DFT results

Crystal; Symmetry; Case; Method; Remark; Result
tetragonal TiBaO3; P4mm, tetragonal; palladium atom occupying a titanium lattice site; hybrid DFT (HSE06); the perfect host is probably unstable at 0 K; "nearest-neighbour distance dNN of Pd (neighbour: O), charge -3 2.17 angstrom; off-center displacement of Pd (charge state -3) 0.10 angstrom"
monoclinic WO3; P2_1/c, monoclinic; palladium interstitial; DD-RSH-CAM; this charge state isn't settled; "nearest-neighbour distance dNN of Pd (neighbour: O), charge +4 1.90 angstrom; nearest-neighbour distance dNN of Pd (neighbour: O), charge +3 1.94 angstrom; nearest-neighbour distance dNN of Pd (neighbour: O), charge +2 2.01 angstrom; nearest-neighbour distance dNN of Pd (neighbour: O), charge +1 2.27 angstrom; nearest-neighbour distance dNN of Pd (neighbour: O), charge -1 2.23 angstrom; nearest-neighbour distance dNN of Pd (neighbour: O), charge -2 2.20 angstrom"